ordered In₀.₅Al₁.₅O₃ (R3, no. 146), Pb substitutional on In, on 1 of 4 sublattice sites by PET-OMat-S+D3(BJ) (machine-learned potential) => substitution energy 2.90 eV
ordered InSe₀.₅S₀.₅ (Pmn2₁, no. 31), (100) surface, 4.0 Å thick by LDA (remark: doubtful: it includes the strain energy of another functional's geometry) => γ_surf 0.27 J m-2